Calculated properties

Q: What does r2SCAN give for Y₂AgGe₃ [P6̄m2]?
A: The net magnetic moment μ is 0.00 μB per atom.

Q: What does r2SCAN give for CaLaAgSe2S [Pnma]?
A: The computed direct gap Eg^dir is 1.75 eV.

Task: estimate the Boltzmann equation in r²SCAN+rVV10 result for antiperovskite Mg₃BiN (temperature: 300).
Answer: average κL at 300 K (BTE, r2SCAN) 6.98 W m⁻¹ K⁻¹, 300 K lattice thermal conductivity (LTC) in the lowest-κ direction from r2SCAN Boltzmann transport calculations 6.98 W m⁻¹ K⁻¹, r2SCAN Boltzmann-transport lattice thermal conductivity anisotropy (highest/lowest direction) at 300 K 1.00, mean ratio of phonon line width to phonon frequency at 300 K (DFT-BTE, r2SCAN) 1.82 % and wave-like tunneling fraction of the lattice thermal conductivity at 300 K from the Boltzmann transport equation with r2SCAN 4.37 %

Task: estimate the r2SCAN result for LiPdH2 [R-3m].
Answer: net magnetic moment μ 0.00 μB per atom

Task: estimate the PBEsol result for tricobalt phosphide(102) [P4/nmm].
Answer: vacuum work function 4.64 eV

Q: What does r2SCAN give for Cu2Si [Fm-3m]?
A: The K0 is 130 GPa.

Task: estimate the r2SCAN result for TiMo₂C₂(023) [Cmcm].
Answer: surface energy γ 2.29 J m⁻²

Q: What does r2SCAN give for ScMgPdIn [F4̄3m]?
A: The mean atomic volume is 18.5 Å³ per atom.

Task: estimate the the bands' velocities (r²SCAN, with PBEsol's spin-orbit correction) result for TaAlSi [Fdd2] (spin-orbit: if heavy).
Answer: r²SCAN intraband plasma frequency with spin-orbit coupling correction, if any 4.39 eV

Task: estimate the PBEsol result for Hf₅Mo₃O [P4/mmm].
Answer: K0 173 GPa

Task: estimate the r2SCAN result for CsAgF₂(101) [P4/mmm].
Answer: surface energy γ 0.21 J m⁻²

Task: estimate the r2SCAN result for Sr₂Bi₂O₇ [Imma].
Answer: heat of formation -1.88 eV atom⁻¹

Task: estimate the PBEsol result for YZrTiN₃ [P3m1].
Answer: K0 237 GPa

Q: What does r2SCAN give for zinc germanium nitride [Pmc2₁] (temperature: 300)?
A: The c-axis lattice thermal conductivity at 300 K from the Boltzmann transport equation with r2SCAN is 73.03 W m⁻¹ K⁻¹.

Task: estimate the r2SCAN result for CuAg₂Ge₂Si₃P₆ [I4̄2m].
Answer: net magnetic moment μ 0.00 μB per atom

Task: estimate the a search for other structures (r²SCAN, from learned potentials' guesses) result for MoRe₄N₃ [P6̄m2].
Answer: relative energy of the lowest competing CSP structure (this crystal = 0) -53 meV atom⁻¹

Q: What does r²SCAN+rVV10 give for BiPd3Te2 [P63/mmc]?
A: The mean atomic volume is 21.8 Å³ per atom.

Q: What does strained cells' levels (r²SCAN, without spin-orbit coupling) give for vanadium pentoxide [Cc] (temperature: 900, bands: hse06, carriers: electrons, doping: 19)?
A: The electron deformation potential is 0.4 eV.

Task: estimate the Ziman's formula (on r²SCAN's electron-phonon coupling, with PBEsol's spin-orbit correction) result for Os₂B [P6₃/mmc] (spin-orbit: if heavy).
Answer: r2SCAN phonon-limited temperature coefficient of resistivity α at 300 K with any correction for spin-orbit coupling 0.401 % per K

Task: estimate the r2SCAN result for RbB₂PO₆(010) [Pna2₁].
Answer: E_vac − E_VBM 6.32 eV

Task: estimate the HSE06 result for tungsten trioxide [P6₃/m].
Answer: computed direct gap Eg^dir 4.99 eV, density 6.18 g cm⁻³ and formation energy with respect to competing phases 126 meV atom⁻¹
When WO3 (P21/c) is measured, the smallest direct gap is 3.5 eV (direct optical gap, photoelectrochemical). When WO3 (α) is measured, the density is 7.29 g/cm³ (theoretical (X-ray) density).

Q: What does ensemble Monte Carlo (on r²SCAN's valleys corrected by HSE06) give for BeSiS₃ [C222] (bands: hse06, direction: fastest, kelvin: 300, field: 20, length: 50)?
A: The Monte Carlo electron mobility along the field is 360 cm²/(V s).

Q: What does r2SCAN give for CaAg6 [I4/mmm]?
A: The computed Eg is 0.00 eV.

Q: What does r2SCAN give for Co2Be6B [P-62m]?
A: The heat of formation is 0.02 eV atom⁻¹.

Task: estimate the r2SCAN result for CrOs₃B₈ [P6₃/mmc].
Answer: phonon-limited resistivity at 300 K along the most conductive direction (r2SCAN) 5.37 micro-ohm cm, resistivity ratio of the least conductive to the most conductive direction at the r2SCAN level 2.77, phonon-limited resistivity at 77 K from the Ziman formula (r2SCAN) 0.69 micro-ohm cm, phonon-limited temperature coefficient of resistivity α (300 K) 0.459 % per K, Drude momentum relaxation time at T = 300 K calculated with r²SCAN 25.5 fs and intraband plasma energy at the r2SCAN level 4.52 eV

Q: What does r²SCANh give for pyrochlore lead pyrotantalate?
A: The net magnetic moment μ is 0.00 μB per atom.

Task: estimate the Boltzmann equation in the hybrid HSE06 result for BaAgCuSiTe4 [P31] (temperature: 400).
Answer: average lattice thermal conductivity at 400 K from the Boltzmann transport equation (HSE06) 0.46 W m⁻¹ K⁻¹, lowest principal lattice thermal conductivity (LTC) at 400 K from an HSE06 phonon BTE calculation 0.43 W m⁻¹ K⁻¹, ratio of largest to smallest principal lattice thermal conductivity at 400 K from the phonon Boltzmann equation at the HSE06 level 1.08, mean frequency-normalised phonon linewidth at 400 K from HSE06 Boltzmann transport 7.24 % and wave-like tunneling fraction of κL at 400 K from the Boltzmann transport equation with HSE06 35.65 %

Q: What does r²SCAN+rVV10, from the Fermi surface give for Nb₂O₃F₃ [R3̄m]?
A: The ⟨ωp⟩ is 3.45 eV.

Q: What does HSE06 give for InAl₅Sb₆ [Cm]?
A: The computed direct gap Eg^dir is 1.19 eV.

Task: estimate the HSE06 result for CaGe₂(BO₃)₂ [R3̄].
Answer: computed direct gap Eg^dir 4.84 eV, computed SOC-corrected band gap 4.66 eV, density 3.12 g cm⁻³ and formation energy with respect to competing phases 42 meV atom⁻¹

Task: estimate the r2SCAN result for the (110) surface of Cs2LiBiO3 [P213].
Answer: surface energy γ 0.23 J m⁻²

Task: estimate the r2SCAN result for the (112) surface of AgCuHgGeTe4 [I-4].
Answer: surface energy γ 0.34 J m⁻²